{"formula": "Zn3ZrMg", "sg": "Cmcm", "xc": "r2SCAN", "width of hyperbolic range [eV]": 0.00, "mean interband ε2 from 800 to 2500 nm": 43}
{"formula": "UBa2Se2S2", "sg": "I4/mmm", "xc": "r2SCAN+rVV10", "width of hyperbolic range [eV]": 0.30, "mean interband ε2 from 800 to 2500 nm": 0.72}
{"formula": "Ca8Ir2Ga", "sg": "C2/m", "xc": "r2SCAN", "width of hyperbolic range [eV]": 0.00, "mean interband ε2 from 800 to 2500 nm": 26}
{"formula": "Co5Zr2B4", "sg": "Fmmm", "xc": "r2SCAN", "width of hyperbolic range [eV]": 0.00, "mean interband ε2 from 800 to 2500 nm": 34}
{"formula": "Zn2ScLa", "sg": "P4/mmm", "xc": "r2SCAN", "width of hyperbolic range [eV]": 0.00, "mean interband ε2 from 800 to 2500 nm": 30}
{"formula": "ThY2", "sg": "R-3m", "xc": "r2SCAN", "width of hyperbolic range [eV]": 0.00, "mean interband ε2 from 800 to 2500 nm": 45}
{"formula": "ordered Ta0.25Nb0.75Mo2", "sg": "Immm", "xc": "r2SCAN", "width of hyperbolic range [eV]": 0.00, "mean interband ε2 from 800 to 2500 nm": 40}
{"formula": "ZnPdCa2", "sg": "P4/mmm", "xc": "r2SCAN", "width of hyperbolic range [eV]": 0.00, "mean interband ε2 from 800 to 2500 nm": 13}